Au1 F6 I1 (space group R-3, no. 148) / GGA-PBEsol / directionally averaged hole effective mass (harmonic mean): 0.486 m0 / ΔE (vs. Immm phase): 0.00 meV per atom
Fe6In2N (space group P4/mmm) / LDA (remark: doubtful: it includes the strain energy of another functional's geometry) / heat of formation: -0.1 eV per atom